Simulation summary

- GeC in P2/m, monoclinic, atomically thin sheet, 2 layers: rVV10 cleavage energy 0.47 J/m2
- MoSeTe in P63mc, hexagonal, atomically thin sheet, 4 layers: r²SCAN+D3(BJ) cleavage energy 0.55 J/m2
- ZrTe in P4/nmm, tetragonal, atomically thin sheet, 3 layers: r²SCAN+rVV10 cleavage energy 0.55 J/m2
- V2Sn3Se10 in C2/m, sheet, 1 layer: r²SCAN+D3(BJ) cleavage energy 0.33 J/m2
- TaMoTe4 in Pmn21, orthorhombic, atomically thin sheet, 2 layers: r²SCAN+D3(BJ) cleavage energy 0.53 J/m2
- In7GaSe8 in R3m, sheet, 1 layer: rVV10 cleavage energy 0.33 J/m2
- SrHI in P4/nmm, sheet, 1 layer: r²SCAN+D3(BJ)-ATM cleavage energy 0.22 J/m2
- Nb3S4 in P-3m1, sheet, 1 layer: r²SCAN+D3(BJ)-ATM+SOC cleavage energy 0.34 J/m2
- RhTeBr in P3m1, trigonal, atomically thin sheet, 4 layers: rVV10 cleavage energy 0.54 J/m2
- NbPtS2Se2 in Pm, monoclinic, atomically thin sheet, 1 layer: rVV10 cleavage energy 0.49 J/m2
- 3R-WS2, atomically thin sheet, 4 layers: PET-MAD-S 1.6+D3(BJ) (machine-learned potential) cleavage energy 0.56 J/m2
- SnTeS4 in C2/m, monoclinic, atomically thin sheet, 3 layers: r²SCAN+D3(BJ) cleavage energy 0.31 J/m2
- AlSCl in P3m1, trigonal, atomically thin sheet, 1 layer: PET-MAD-S 1.6+D3(BJ) (machine-learned potential) cleavage energy 0.29 J/m2
- ZrSn4S10 in C2/m, monoclinic, atomically thin sheet, 2 layers: r²SCAN+D3(BJ) cleavage energy 0.32 J/m2
- BiSb3Te6 in Pm, monoclinic, atomically thin sheet, 2 layers: PET-OMat-S+D3(BJ) (machine-learned potential) cleavage energy 0.39 J/m2
- Sn3S5Se in P31m, trigonal, atomically thin sheet, 1 layer: LDA cleavage energy 0.22 J/m2